When an H atom (neighbours Ga at 1.70 Å (which has 3 O), Ga at 1.79 Å (4 O); nearest O at 2.54 and 2.61 Å) at an O vacancy holding one H (charge +1; as H on metal; the missing O was bonded to 1 In and 3 Ga; nearest metals Ga at 1.9 Å, Ga at 1.9 Å, Ga at 2.4 Å, In at 2.7 Å and Ga at 3.2 Å) in a-InGaO (In:Ga = 1:2) is calculated with LAK on r2SCAN geometries (remark: such values missed their lab check, which had only other elements; a learned potential made the glass), the ²H quadrupole coupling constant C_Q is 0.064 MHz and the quadrupolar asymmetry is 0.28.
We ran r2SCAN meta-GGA on an H atom (of a hydroxyl; nearest O at 0.979 and 1.90 Å; its O has Zn at 1.96 Å (which has 4 O), In at 2.18 Å (6 O)) at interstitial H (charge +1; as a hydroxyl; nearest metals Zn at 2.4 Å, Zn at 2.5 Å, In at 2.6 Å, Zn at 2.6 Å and Zn at 3.0 Å) in a-InZnO (In:Zn = 2:1) (remark: such values missed their lab check, which had only other elements; a learned potential made the glass) and found that its ²H quadrupole coupling constant C_Q is 0.251 MHz and its quadrupolar asymmetry is 0.04.
We ran HSE06 on r2SCAN geometries on an H atom (neighbours In at 1.74 Å (which has 4 O); nearest O at 2.63 and 3.11 Å; H at 1.71 Å) at two interstitial H from a split H2 (charge 0; as one H on metal and a hydroxyl; the metals nearest to either H are In at 1.7 Å, Zn at 2.4 Å, Zn at 2.4 Å, In at 2.8 Å and Zn at 3.4 Å) in amorphous InGaZnO4 of low density (4.75 g/cm³) (remark: such values missed their lab check, which had only other elements; a learned potential made the glass; the structure isn't a minimum in HSE06) and found that its ²H quadrupole coupling constant C_Q is 0.059 MHz and its quadrupolar asymmetry is 0.14.
We ran HSE06 on r2SCAN geometries on an H atom (neighbours Ga at 1.61 Å (which has 4 O), In at 2.14 Å (4 O); nearest O at 2.45 and 2.47 Å) at an O vacancy holding one H (charge -1; as H on metal; the missing O was bonded to 1 In, 2 Ga and 1 Zn; nearest metals In at 1.6 Å, Ga at 2.0 Å, Ga at 2.1 Å, Zn at 2.7 Å and Ga at 3.5 Å) in a-InGaZnO (In:Ga:Zn = 2:3:1) (remark: such values missed their lab check, which had only other elements; a learned potential made the glass; it may ionize in a larger cell; metals trap two of the electrons, and in HSE06 such forms are almost never as stable as charge +1) and found that its ²H quadrupole coupling constant C_Q is 0.072 MHz and its quadrupolar asymmetry is 0.09.
When an H atom (of a hydroxyl; nearest O at 0.971 and 2.16 Å; its O has Ga at 1.85 Å (which has 4 O), Zn at 1.97 Å (4 O)) at interstitial H (charge +1; as a hydroxyl; nearest metals Ga at 2.4 Å, Zn at 2.6 Å, Ga at 2.7 Å, Zn at 2.9 Å and Ga at 3.1 Å) in amorphous Ga-Zn oxide (Ga:Zn = 1:1) is calculated with HSE06 on r2SCAN geometries (remark: such values missed their lab check, which had only other elements; a learned potential made the glass), the ²H quadrupole coupling constant C_Q is 0.278 MHz and the quadrupolar asymmetry is 0.06.
When an H atom (neighbours Ga at 1.67 Å (which has 4 O), Ga at 1.72 Å (4 O); nearest O at 2.45 and 2.56 Å) at an O vacancy holding one H (charge +1; as H on metal; the missing O was bonded to 3 Ga; nearest metals Ga at 1.7 Å, Ga at 2.1 Å, Ga at 2.3 Å, Ga at 3.3 Å and Ga at 3.3 Å) in Ga$_{2}$O$_{3}$ in the amorphous phase is calculated with HSE06 on r2SCAN geometries (remark: such values missed their lab check, which had only other elements; a learned potential made the glass), the ²H quadrupole coupling constant C_Q is 0.087 MHz and the quadrupolar asymmetry is 0.22.
When an H atom (neighbours Zn at 1.61 Å (which has 3 O), Zn at 1.79 Å (4 O); nearest O at 2.53 and 2.61 Å) at interstitial H (charge -1; as H on metal; nearest metals Zn at 1.6 Å, Zn at 1.8 Å, Zn at 2.5 Å, In at 2.9 Å and Zn at 3.3 Å) in amorphous In-Zn oxide (In:Zn = 1:2) is calculated with HSE06 on r2SCAN geometries (remark: such values missed their lab check, which had only other elements; a learned potential made the glass; usually not the lowest form at this charge), the ²H quadrupole coupling constant C_Q is 0.076 MHz and the quadrupolar asymmetry is 0.15.
We ran LAK on r2SCAN geometries on an H atom (neighbours Zn at 1.64 Å (which has 3 O), Zn at 1.75 Å (3 O); nearest O at 2.68 and 2.70 Å) at an O vacancy holding one H (charge +1; as H on metal; the missing O was bonded to 1 Ga and 3 Zn; nearest metals Zn at 1.6 Å, Ga at 2.3 Å, Zn at 2.5 Å, Ga at 3.0 Å and Zn at 3.2 Å) in a-InGaZnO (In:Ga:Zn = 1:3:6) (remark: such values missed their lab check, which had only other elements; a learned potential made the glass; the sign means little, as η is near 1) and found that its ²H quadrupole coupling constant C_Q is 0.045 MHz and its quadrupolar asymmetry is 0.84.